According to r2SCAN meta-GGA, the (001) surface plane of MoGaO3 (C2/c, No. 15) (7.8 Å film) (remark: not the ground state; doubtful) has a total magnetic moment per atom of 0.2 μB per atom.

According to HSE06 hybrid DFT, O3-sodium titanium disulfide has a density of states within about 0.4 eV of the Fermi energy of 0.482 states/eV per atom.

At the DFT-LDA level, the (100) surface plane of PuOs2Si2 (I4/mmm, No. 139) (4.1 Å film) shows a density of states within about 0.2 eV of the Fermi energy of 1.990 states/eV per atom and a spin polarization near EF of 59.80 %.

According to HSE06+D3(BJ), a sheet of BiSbSeTe2 (R-3m) (3 layers) has a theoretical minimum vertical band gap of 0.707 eV and an orientationally averaged effective hole mass (harmonic average) of 1.290 m_e.